First-principles data

With DFT (PBE), we obtain for K3BiSe3 (R3m) a magnetization M of 0.0 μ_B/atom.
With hybrid DFT (HSE06), we obtain for ZnHfF6 (Fm-3m) a computed electronic band gap of 8.6 eV.
Calculations on Ta4Ni5Si3 (Amm2) with DFT (PBE) yield a magnetization M of 0.0 μ_B/atom.
With DFT (r2SCAN), we obtain for ScIn (Pm-3m) a cohesive energy of the solid of 3.72 eV/atom.